{"compound": "a-InGaZnO4 (cooling rate 270 K/ps)", "system": "O atom (bonded to 1 Ga and 2 Zn; 3.03 Å from the defect) at an O vacancy (charge 0; the missing O was bonded to 1 In, 1 Ga and 2 Zn; nearest metals Zn at 1.8 Å, Ga at 1.9 Å, In at 2.0 Å, Zn at 2.5 Å and Zn at 3.7 Å)", "method": "LAK on r²SCAN geometries", "remark": "such values missed their lab check; a learned potential made the glass", "¹⁷O quadrupole coupling constant (C_Q) [MHz]": -5.14}